Computed values

clean (111) surface of rhodium, O atom (in CHO2; bonded to H and C) of reacted HCOOH (split into CHO2 (on Rh) and H (on Rh)), surface coverage 1.01 nm⁻²; r2SCAN on r2SCAN+rVV10 geometries (remark: other products may be lower); Bader charge of O (ground state) -1.21 e; Bader charge of O (with the core hole, counting its charge) -0.86 e; adsorbate's gain of Bader electrons with the core hole (which overstates the charge transfer) 0.67